HSE predicts that Sr₆ZnAl in Cmmm (remark: doubtful: it includes the strain energy of another functional's geometry) has a formation energy per atom of -0.07 eV per atom.
DFT-LDA predicts that Y₃Cu₄Al₂ in C2/m has a formation energy per atom of -0.36 eV per atom.
GGA-PBEsol predicts that TaMo₂Ni in R3̄m has a formation energy per atom of 0.28 eV per atom.
r²SCAN predicts that V₄NbGa₃ in I4/mmm has a formation energy per atom of -0.13 eV per atom.
GGA-PBEsol gives LiScBi₂O₆ in R3 a formation energy per atom of -1.86 eV per atom.
GGA-PBEsol gives wurtsalt ZnZrN₂ in P3m1 a formation energy per atom of -1.02 eV per atom.
HSE gives La₅Ga₂Sn in I4/mcm (remark: doubtful: it includes the strain energy of another functional's geometry) a formation energy per atom of -0.66 eV per atom.
HSE predicts that MgZr4N5 in Immm has a formation energy per atom of -1.71 eV per atom.